Calculated properties

| Crystal | System | Theory | Remark | Total electron-impact ionization cross section at 50 eV [Å²] | Total electron-impact ionization cross section at 70 eV [Å²] | Total electron-impact ionization cross section at 100 eV [Å²] | Total electron-impact ionization cross section at 200 eV [Å²] | Total electron-impact ionization cross section at 500 eV [Å²] | Total electron-impact ionization cross section at 1000 eV [Å²] |
|---|---|---|---|---|---|---|---|---|---|
| gaseous CH2NMe2 | name: dimethylaminomethyl radical | binary-encounter-Bethe (BEB) theory on Hartree-Fock orbitals with an ωB97M-V threshold | not checked against measurements | 9.83 | 10.5 | 10.2 | 8.16 | 4.79 | 2.90 |
| gaseous B(OMe)2 | name: dimethoxoboron | binary-encounter-Bethe (BEB) theory on Hartree-Fock orbitals with an ωB97M-V threshold | not checked against measurements | 9.01 | 9.90 | 9.93 | 8.22 | 4.98 | 3.06 |